Simulation summary

crystal & system & theory & remark & isotropic part of the ¹H hyperfine tensor [MHz] & weakest principal hyperfine coupling to the hydrogen-1 nucleus [MHz] & ¹H hyperfine interaction along the principal axis of second-strongest coupling [MHz] & strongest principal hyperfine coupling to the hydrogen-1 nucleus [MHz] \\
\hline
amorphous InGaZnO4 & H atom (nearest O at 0.974 and 2.12 Å; its O has Zn at 2.06 Å (which has 4 O), Zn at 2.08 Å (5 O), In at 2.23 Å (7 O)) at an O vacancy holding two H (charge +1; as one H on metal and a hydroxyl; the missing O was bonded to 1 In and 2 Ga; nearest metals Ga at 2.0 Å, Ga at 2.2 Å, In at 2.3 Å, Zn at 2.9 Å and Zn at 3.0 Å) & r²SCAN & not checked against measurements; a learned potential made the glass; it may ionize in a larger cell; this form is never the stable one in HSE06 & -8.7 & 15.7 & -19.5 & -22.3 \\